Mg₃Rh₂PdIn₃ (No. 189), copper replacing rhodium, 1 of 6 replaced
functional: DFT (PBEsol)
energy of substitution: 0.98 eV

AgCu4Al3 (Pmma), Au substituting for Ag, 1 in 4
functional: r2SCAN+SOC
density of states N(E) averaged over approximately EF ± 0.4 eV: 0.222 states/eV per atom

ordered Ga₀.₄Al₀.₆P(112̄0) (No. 160), slab thickness = 3.9 Å
functional: HSEsol
calculated band gap Eg: 2.81 eV

La₂AuGe (No. 123)
functional: DFT (PBEsol)
density of states N(E) averaged over approximately EF ± 0.4 eV: 0.836 states/eV per atom

Ge₅Si (No. 10), neutral vacancy on the germanium sublattice (site 1 of 5), cell size N_atoms = 72
functional: GFN1-xTB (tight binding)
calculated E_LUMO − E_HOMO: 0.000 eV

ZrNb₂C₂(100) (No. 71), slab thickness = 6.4 Å
functional: r2SCAN+SOC
calculated band gap Eg: 0.00 eV

MnRh₃Pt (No. 11)
functional: PET-OMat-S (machine-learned potential)
remark: not the ground state
V/N: 13.8 Å³/atom

AuTlSb (Pna21), neutral Tl-on-Sb antisite (site 2 of 2), 24-atom cell, from the pure elements
functional: DFT (PBEsol)
energy of formation: 0.55 eV

Ti₅CrRh₄(110) (No. 123), slab thickness = 8.4 Å
functional: DFT (r2SCAN)
remark: doubtful
work function φ: 4.25 eV

MgZnIn, (11-20) film, about 9 Å thick, with Al for the outermost In
functional: WC
calculated band gap Eg: 0.00 eV

Pd₈InSn₂ (No. 71), neutral vacancy on the palladium sublattice (next to 1 In, 7 Pd and 3 Sn), pure-element reservoirs, 33-atom supercell
functional: DFT (r2SCAN)
energy of formation: 1.19 eV

Sn₂PtSe₆ (No. 148), isolated sheet, thickness 1 layer
functional: rev-vdW-DF2
ionization energy: 6.29 eV